{"compound": "wurtzite ZnO", "space_group": "P63mc", "system": "Ir on Zn's site, charge 0, spin 3/2, about C3v symmetry, nucleus: Zn with 4 O at 1.97 Å, 3.31 Å from the atom with the most spin, mean of 3 alike", "method": "DD-PBE0 on HSE06 geometries", "remark": "the isotropic part lacks core polarization", "isotropic part of the zinc-67 hyperfine coupling [MHz]": -0.50, "⁶⁷Zn anisotropic hyperfine constant b (A∥ = a + 2b) [MHz]": -0.14}